Computed values

r2SCAN meta-GGA gives Ba₃AgAu intermetallic [Pnma, #62] a states at the Fermi level of 0.76 per eV per atom. r2SCAN meta-GGA predicts that Hf₁₀VSnSb₄ (hafnium vanadium tin antimonide) [I422, #97] has a states at the Fermi level of 0.64 per eV per atom. r2SCAN meta-GGA gives Ti4Ni3Pt2 [C2/m] a states at the Fermi level of 0.91 per eV per atom. r2SCAN meta-GGA predicts that Ti₂V₂Zn intermetallic [I4/mmm, #139] has a states at the Fermi level of 1.05 per eV per atom. r2SCAN meta-GGA gives Ba2Au3Sb [Fmmm] a states at the Fermi level of 0.32 per eV per atom. r2SCAN meta-GGA gives Y₂Mn₂Cu₁₅ intermetallic [R-3m, #166] a states at the Fermi level of 0.44 per eV per atom. r2SCAN meta-GGA predicts that SrGe2 [P-3m1] has a states at the Fermi level of 0.091 per eV per atom. r2SCAN meta-GGA predicts that KFeIrP2 [I-4m2] has a states at the Fermi level of 0.047 per eV per atom. r2SCAN meta-GGA gives Hf₂FeRu intermetallic [P4/mmm, #123] a states at the Fermi level of 0.26 per eV per atom. r2SCAN meta-GGA predicts that ScZrCo2 [Fm-3m] has a states at the Fermi level of 0.41 per eV per atom. r2SCAN+rVV10 predicts that SnLa₄AsSe₂ [P2/m, #10] has a states at the Fermi level of 0.30 per eV per atom. r2SCAN meta-GGA predicts that Zr₂TiNi₂ intermetallic [Immm, #71] has a states at the Fermi level of 1.21 per eV per atom. r2SCAN meta-GGA gives Cr4Ni15Ga [P4/mmm] a states at the Fermi level of 1.01 per eV per atom. r2SCAN meta-GGA predicts that Sr2IrZn3Sn4 [P-4m2] has a states at the Fermi level of 0.43 per eV per atom. r2SCAN meta-GGA predicts that Sr₂SnGe₂ (strontium tin germanide) [P4/mbm, #127] has a states at the Fermi level of 0.43 per eV per atom. r2SCAN meta-GGA gives PdIrVS₄ (palladium iridium vanadium sulfide) [Imma, #74] a states at the Fermi level of 0.53 per eV per atom.